Simulation summary

Crystal, Symmetry, System, Theory, Remark, Result
gold(III) phosphate, No. 15, "face: (1 1 -1), atoms: as cut", a search for surface states (r2SCAN), -, calculated energy range of the band gap covered by surface states 2.03 eV; calculated extension of filled surface states into the gap from the valence band edge 0.83 eV; calculated extension of empty surface states into the gap from the conduction band edge 1.20 eV
InSiS3, No. 148, -, a search for surface states (r2SCAN+rVV10), -, calculated energy range of the band gap covered by surface states 0.00 eV; calculated extension of filled surface states into the gap from the valence band edge 0.00 eV; calculated extension of empty surface states into the gap from the conduction band edge 0.00 eV
MgSnO3, R3c, face: (1 1 0), a search for surface states (r2SCAN), -, calculated energy range of the band gap covered by surface states 1.40 eV; calculated extension of filled surface states into the gap from the valence band edge 1.25 eV; calculated extension of empty surface states into the gap from the conduction band edge 0.15 eV
AcAlO3, No. 221, face: (1 0 0), a search for surface states (r2SCAN), -, calculated energy range of the band gap covered by surface states 1.98 eV; calculated extension of filled surface states into the gap from the valence band edge 0.26 eV; calculated extension of empty surface states into the gap from the conduction band edge 1.72 eV
Ga5P3Te3, No. 9, -, a search for surface states (r2SCAN), "a narrow gap among heavy atoms, without spin-orbit coupling", calculated energy range of the band gap covered by surface states 0.03 eV; calculated extension of filled surface states into the gap from the valence band edge 0.00 eV; calculated extension of empty surface states into the gap from the conduction band edge 0.03 eV
alpha-Al4SiC4, -, face: (1 1 0), a search for surface states (r2SCAN), -, calculated energy range of the band gap covered by surface states 0.19 eV; calculated extension of filled surface states into the gap from the valence band edge 0.00 eV; calculated extension of empty surface states into the gap from the conduction band edge 0.19 eV
BaPt2S3, No. 92, face: (0 0 1), a search for surface states (r2SCAN), -, calculated energy range of the band gap covered by surface states 1.25 eV
Ag2BeSiTe4, I-4, face: (0 0 1), a search for surface states (r2SCAN+rVV10), -, calculated energy range of the band gap covered by surface states 0.20 eV; calculated extension of filled surface states into the gap from the valence band edge 0.20 eV; calculated extension of empty surface states into the gap from the conduction band edge 0.00 eV